DFT results

amorphous InGaZnO₄ with a low mass density of 5.24 g cm⁻³, In atom (bonded to 4 O at 2.02 to 2.15 Å), no defects, quench #7 by HSE06 on r²SCAN geometries (remark: such values missed their lab check, which had only other elements; a learned potential made the glass) -> indium-115 quadrupolar coupling C_Q 230 MHz